Calculated properties

a mean-field microkinetic model on rev-vdW-DF2 (worse than guessing on published processes) predicts that thermal ALD of Ru on Ru(0001) from Ru(Me-amd)2(CO)2, then O2, then CH3OH (doses: 10 Pa for 2 s then 100 Pa for 10 s then 100 Pa for 10 s, with 5 s purges, Me-amd: N,N'-dimethylacetamidinate) (remark: this model missed its lab check; the precursor already loosens a ligand as it lands; the model has no sink for the precursor's carbon, so any that stays limits growth; self-limited growth) has a net number of Ru atoms deposited per unit area per cycle at 400 °C of 2.6 atoms/nm².